First-principles data

formula	symmetry	method	volume [Å³/atom]
Hg₂MgTe₃	P3̄m1	PBEsol	26.9